According to DFT-r2SCAN, the (101) surface of Y5NiAu4 (space group P4/mmm) (10.3 Å film) has a mean distance to the nearest neighbour of 2.904 Å, a distance between the film's outermost nuclei of 9.843 Å and a shortest distance between two atoms of 2.676 Å.
At the rev-vdW-DF2 level, the point defect Br_S (6-fold site) in AgCsS3 (space group C2/c) (1 out of 24) shows a theoretical widest gap near the Fermi level of 1.216 eV and a theoretical gap between filled and empty levels of 0.000 eV.